Compound & Space group & lab value & Functional & Result \\
\hline
Cs2AgFeCl6 & Cm, no. 8 & - & r²SCAN+U+rVV10 & density 3.99 g/cm³; states at Fermi level 0.088 per eV per atom \\
LiReO4 & Fdd2, no. 43 & LiReO4 (phase not stated): density 4.61 g/cm³ & r²SCAN+U & density 3.48 g/cm³; energy above competing phases 21 meV/atom \\
Na2Rh2GaAs & P4mm & - & DFT (r2SCAN) & density 5.63 g/cm³; cohesive energy 3.70 eV/atom; states at Fermi level 0.183 per eV per atom \\
Sb2O3 & Cmme & Sb2O3 (phase not stated): density 5.67 g/cm³ (powder, white pigment, printed as relative density), cohesive energy 4.14 eV per atom (heats of formation) & DFT (PBE) & density 3.60 g/cm³; energy above competing phases 30 meV/atom; cohesive energy 4.20 eV/atom \\
RbCuHfS3 & Cmcm & - & DFT (PBE) & density 5.11 g/cm³; cohesive energy 4.59 eV/atom \\
Li4SrBi2 & R-3m, no. 166 & - & r²SCAN+rVV10 & density 5.22 g/cm³; energy above competing phases -4 meV/atom; cohesive energy 2.72 eV/atom \\
Li2CaGeO4 & I-42m, no. 121 & - & DFT (PBE) & density 3.50 g/cm³; energy above competing phases -3 meV/atom; cohesive energy 4.92 eV/atom \\
SrSe15O31 & Pm & - & r²SCAN+rVV10 & density 4.38 g/cm³; energy above competing phases 28 meV/atom; cohesive energy 3.66 eV/atom \\